Calculated properties

- Cu2HgZrS2Te2 (C2): r2SCAN hole mass (harmonic mean over directions) 0.617 m_e
- C4H5N3O5 (P-1), -3.6% biaxial strain in the (001) plane, other dimensions held: SOGGA (remark: doubtful) hole mass (harmonic mean over directions) 3.841 m_e
- BaSrTl4Se4 (P2/m), on the lattice of BaSrTl4S4: rVV10 hole mass (harmonic mean over directions) 0.289 m_e
- Ba4PBiS (I4mm): PBEsol hole mass (harmonic mean over directions) 0.585 m_e
- beta-cristobalite silicon(IV) oxide (I-42d), -2.4% biaxial strain in the (100) plane: r2SCAN (remark: doubtful: two programs disagree under PBEsol) hole mass (harmonic mean over directions) 4.330 m_e
- C31H19N3 (Cc), at 3 GPa: rVV10 hole mass (harmonic mean over directions) 2.425 m_e
- C10H4F2O2S (Pnma), at 6 GPa: r2SCAN+rVV10 hole mass (harmonic mean over directions) 2.430 m_e
- ordered Ga0.2Al0.8N (I4/m): PBEsol hole mass (harmonic mean over directions) 0.584 m_e, shear modulus (Hill average) 207.2 GPa, Young's modulus (Hill average) 490.0 GPa, elastic constant C11 483.1 GPa, elastic constant C12 114.9 GPa
- chalcopyrite cadmium tin diphosphide, -1% biaxial strain in the (100) plane: r2SCAN hole mass (harmonic mean over directions) 0.156 m_e, energy relative to the unstrained cell 1.520 meV/atom, mean in-plane stress, positive in tension -0.895 GPa
- Ba4CdO5 (I4/m), on the lattice of Ba4SrO5: HSE06 (remark: doubtful) hole mass (harmonic mean over directions) 2.410 m_e
- ordered In0.2Sc0.8N (I4/m), +0.75% biaxial strain in the (001) plane: optB88-vdW hole mass (harmonic mean over directions) 0.446 m_e
- C4H9PO4S (Pc): rVV10 hole mass (harmonic mean over directions) 1.815 m_e
- C6H4BrNO2 (P1), at 2 GPa: rVV10 (remark: doubtful) hole mass (harmonic mean over directions) 2.213 m_e
- Ca3YNP2 (Immm), +1.5% uniaxial strain along [001]: PBEsol hole mass (harmonic mean over directions) 0.258 m_e, energy relative to the unstrained cell 1.899 meV/atom, uniaxial stress, positive in tension 1.919 GPa
- skippenite (Bi2Se2Te) (R-3m): mBJ hole mass (harmonic mean over directions) 0.503 m_e, median energy of the optical transitions 2.644 eV
- RbBrF (I4/mmm), on the lattice of RbClF: PBEsol hole mass (harmonic mean over directions) 1.988 m_e